Q: What does PET-MAD-S 1.6 (machine-learned potential) give for Ge3OsY (No. 107)?
A: The cell volume per atom is 19.1 Å³ per atom.